At the rev-vdW-DF2 level, the transition state of oxygen in-diffusion at the Al–Ru-terminated RuAl(110) surface (O overlayer of 5.3 nm⁻² (4/cell), least-bound adatom between its lowest-energy sites at depth ≤ 2.15 Å and at 2.15–4.3 Å, the rest remaining on the surface) shows a largest displacement of a host atom (in the cell, from all its O atoms together) of 0.54 Å and a strain energy of the host lattice (in the cell, from all its O atoms together) of 2.00 eV.